crystal; space group; system; method; highest power factor over relaxation time (300 K) [×10¹⁰ W/(m K² s)]; highest power factor over relaxation time (600 K) [×10¹⁰ W/(m K² s)]; highest power factor over relaxation time (900 K) [×10¹⁰ W/(m K² s)]
NdRh3C; #221; n-type carriers; HSE06; 0.54; 2.0; 3.9